DFT results

Cu2BeGeS4 in I-42m was studied in the study of doping limits (r²SCAN, against HSE06's band edges), where its n-type doping limit below the conduction-band bottom equals 0.84 eV and its p-type doping limit above the valence-band top equals 0.06 eV.

Within the study of doping limits (r²SCAN, against HSE06's band edges), cubic spinel AgIn5S8 in F-43m is found to have a n-type doping limit below the conduction-band bottom of -0.76 eV and a p-type doping limit above the valence-band top of 0.78 eV.

Within the study of doping limits (r²SCAN, against HSE06's band edges), ordered Hg0.75Zn0.25Te in I-42m is found to have a n-type doping limit below the conduction-band bottom of -0.50 eV and a p-type doping limit above the valence-band top of -0.38 eV.

Within the study of doping limits (r²SCAN, against HSE06's band edges), Ba7Sn(BO3)6 in R-3 is found to have a n-type doping limit below the conduction-band bottom of 1.62 eV and a p-type doping limit above the valence-band top of 1.42 eV.

Within the study of doping limits (r²SCAN, against HSE06's band edges), Ba2AgScO4 in P4/mmm is found to have a n-type doping limit below the conduction-band bottom of 0.858 eV and a p-type doping limit above the valence-band top of 0.64 eV.

Within the study of doping limits (r²SCAN+rVV10, against HSE06's band edges), CdZn7Se8 in F-43m is found to have a n-type doping limit below the conduction-band bottom of -0.02 eV and a p-type doping limit above the valence-band top of -0.38 eV.

Within the study of doping limits (r²SCAN, against HSE06's band edges), Ba2NbN3 in C2/c is found to have a n-type doping limit below the conduction-band bottom of -0.46 eV and a p-type doping limit above the valence-band top of 0.79 eV.

NaCl-type magnesium selenide was studied in the study of doping limits (r²SCAN+rVV10, against HSE06's band edges), where its n-type doping limit below the conduction-band bottom equals -0.31 eV, its p-type doping limit above the valence-band top equals -0.15 eV and its higher doping limit equals -0.15 eV.

Ag4CdGe2S7 in Cc was studied in the study of doping limits (r²SCAN, against HSE06's band edges), where its n-type doping limit below the conduction-band bottom equals 0.697 eV and its p-type doping limit above the valence-band top equals 0.43 eV.

Within the study of doping limits (r²SCAN, against HSE06's band edges), SrGeO3 (strontium germanate) in P-1 is found to have a n-type doping limit below the conduction-band bottom of 0.61 eV and a p-type doping limit above the valence-band top of 1.22 eV.

Within the study of doping limits (r²SCAN, against HSE06's band edges), KAgCO3 in Ibca is found to have a n-type doping limit below the conduction-band bottom of 1.43 eV and a p-type doping limit above the valence-band top of -0.36 eV.

ordered Hg0.5Cd0.5S in P3m1 was studied in the study of doping limits (r²SCAN+rVV10, against HSE06's band edges), where its n-type doping limit below the conduction-band bottom equals -0.65 eV, its p-type doping limit above the valence-band top equals 0.11 eV and its lower doping limit equals -0.65 eV.